DFT results

outward migration of oxygen at the Si/Ti-terminated (210) surface of TiSi, axes b < c < a, the most weakly bound atom of an adsorbed layer of 10.3 O atoms/nm² (10 per cell), with the others left on the surface, from its most stable site up to 2.15 Å deep to that on the surface; rev-vdW-DF2 (remark: not checked against measurements); overall activation energy (no ZPE): 0.98 eV; ΔE_ZPE (transition state minus initial state): -0.04 eV; frequency factor at 300 °C: 1e+13 s⁻¹
gas-phase dissociative electron attachment e⁻ + VCl3(NEt2) → VCl3 + NEt2⁻; B2GP-PLYP-D3(BJ)//ωB97X-D3(BJ) (remark: not checked against measurements; spin-contaminated); thermochemical threshold Eth(0 K): 1.63 eV
transition state of the gas-phase abstraction Pt(MeCp)(CH3)3 + O → Pt(MeCp)(CH2)(CH3)2 + OH, on the triplet surface; ωB97X-D3(BJ); imaginary-mode wavenumber (magnitude): 831 1/cm; Hirshfeld group charge Q of the atoms originating from the first reactant: 0.15 e; net spin population on the first reactant fragment: 0.50
amorphous SiO2 surface at a coverage of 4.1 F atoms per nm², N atom (bonded to 2 C and Hf; N-C 1.45 to 1.46 Å, N-Hf 2.09 Å) of intact adsorbed HfCp(NMe2)3, adsorbed at an areal density of 0.69/nm²; r2SCAN on r2SCAN+rVV10 geometries (remark: one small patch, and a learned potential made the glass; the surface is metastable, as it has a lower form); ground-state partial charge on N from Bader analysis: -1.27 e; atoms-in-molecules (AIM) charge on N with the core vacancy present and its charge counted: -1.20 e; core-hole-induced increase in the adsorbate's Bader electron count (overestimates CT): 0.09
reaction Ti(N(CH3)2)3(Cp)* → Ti(N(CH3)2)2(Cp)* + N(CH3)2* on N/Ti-terminated TiN(100); r2SCAN+rVV10//rev-vdW-DF2 (remark: the same calculation in rev-vdW-DF2 missed its lab check); reaction barrier measured from the adsorbed reactant: 1.44 eV
Y–Gd co-doped polar o-phase ZrO2 (Pca2_1) with Y on 3.12% and Gd on 3.12% of cation sites, compensated by vacancies on 1.56% of O sites, zero stress, one Zr30YGdO63 special quasirandom structure (SQS); LDA (remark: not checked against measurements); one third of the trace of the optical dielectric tensor: 5.41
m-zirconia, substitutional Nb impurity at the Zr site neighboring a substitutional Y impurity at the Zr site (Nb_{Zr}–Y_{Zr}), lowest-energy structure taken separately for each charge; HSEsol (remark: the supercell may bias an open shell's anisotropy; not checked against measurements); algebraically smallest eigenvalue of Pij, the elastic dipole tensor, in the +1 charge state with EF at the valence-band edge (positive if the crystal expands): 0.2 eV; intermediate principal value of the elastic dipole tensor (positive = expansive) for charge state +1, Fermi level at the VBM: 1.9 eV; P1 in the +1 charge state for EF = Ev (elastic dipole principal values ordered P1 ≥ P2 ≥ P3, positive for dilatation of the crystal): 3.7 eV
W in Im-3m, adsorbed atomic N on the (110) surface, unreconstructed, with the step along [1-11], on the vicinal (5 4 -1) surface with terraces 11.6 Å wide, one N per 8.2 Å of step, with N at the step, bonded to 2 W of the step's foot, 1 W of the terrace and 1 W of the step's edge; PBEsol; height h above the ideal (unrelaxed) step edge: -0.92 Å; lateral position relative to the bulk-terminated step edge (lower-terrace side positive): 2.10 Å; shortest N-W interatomic distance: 2.08 Å
polar orthorhombic (Pca21) HfO2 with Sr on 3.12% of the cation sites and compensating vacancies on 1.56% of the O sites, (001) film at +2% biaxial strain, one quasi-random Hf31SrO63 cell, uniform polarization reversal with oxygen crossing the cation planes, through Pbcm; r2SCAN+rVV10; VTS per cation: 33.21 Å³; theoretical band gap (at the transition state): 3.54 eV
zinc-blende GaAs in F-43m, Ga on As's site next to Te on As's site, charge 0, spin 1/2, about Cs symmetry, nucleus: As with 4 Ga at 2.46 to 2.47 Å, 3.99 Å from the atom with the most spin; r2SCAN on HSE06 geometries; eQV_zz/h at the ⁷⁵As nucleus: 18.2 MHz; ∫(ρ↑ − ρ↓) dV over the atom's Voronoi cell: 0.062 electrons
short-circuited W(110)/HfO2(001)/W(110) capacitor with a polar Pca2_1 film, 8 cation planes thick, bcc W strained to fit the film, abrupt single-domain model, polarization counted from cubic fluorite, with 1/2 O added and 1/2 H added for each outermost cation at its top interface, polarized toward the top interface; LDA on r2SCAN+rVV10 geometries (remark: the same calculation in HSE06 missed its lab check); Schottky barrier for electrons ΦBn (P away from the contact): 1.46 eV; Schottky barrier for electrons ΦBn (P toward the contact): 1.73 eV; hole Schottky barrier height with polarization pointing away from the interface: 2.84 eV; φBp at the interface where P points from the film into the electrode: 2.57 eV
1L GeS (SnS-type) with a neutral 180° domain wall, at -2% strain along the armchair axis with the other axis held, started on a row with an upper metal, two walls per 10 cells; PBEsol (remark: not checked against measurements; the wall may be at a saddle, and functionals differ widely); domain wall energy (negative if stripe domains are favored): 46.39 meV/Å; domain-wall width estimated from the steepest between-row gradient: 8.0 Å; ratio of the peak polar displacement between domain walls to that of the monodomain layer: 0.97
rutile tin dioxide in P42/mnm, No. 136, substitutional Cr impurity at the Sn site (Cr_{Sn}), total magnetic moment 2 μB for q = +2 and 1 μB for q = +1; DD-r2SCAN (remark: the spin is unsure); offset ΔQ of the potential energy curve minima for charge states +2 and +1: 3.48 amu^½ Å; largest atomic displacement between the +2 and +1 charge states: 0.20 Å
amorphous Ta50N32O18 with one added P atom, seeded in the largest open-volume sites and relaxed, site-averaged; r2SCAN (remark: a learned potential made the glass); atoms-in-molecules (AIM) charge on P at the saddle of the easiest diffusion jump: -1.32 e; P Bader volume in the transition state for the lowest-barrier migration hop: 20.4 Å³; magnetic moment of P at the saddle point of the lowest-barrier hop: 0 Bohr magnetons; distance between P and the closest neighboring atom at the saddle point of the lowest-barrier jump: 2.37 Å
cadmium telluride, Te monovacancy (V_{Te}), charge 0, atom: Cd with 1 Cd at 2.82 Å and 3 Te at 2.99 to 3.14 Å, 2.0 Å from the defect; r2SCAN ΔSCF (remark: such values missed their lab check, which had only other elements); Cd 3d core-electron binding energy shift (ΔCEBE) relative to the pristine lattice: -0.27 eV; initial-state Cd 3d binding-energy shift with respect to the pristine crystal: -0.23 eV; final-state contribution to the Cd 3d core-level shift relative to the perfect crystal: -0.04 eV
Sb substituting for Si at the coincidence interface of C54 TiSi2(001) with N-terminated TiN(111), one solute atom in 1.38 nm², cells matched 7:19 at the surfaces, in-plane twist 4.2°, TiN strains -3.1% and -3.6%, abc setting ordered shortest to longest; RPBE (remark: not checked against measurements; an idealized interface, with no sites tried inside the TiN); solute segregation energy to the energetically preferred site from a substitutional site in bulk TiSi2 (negative if bound): -0.86 eV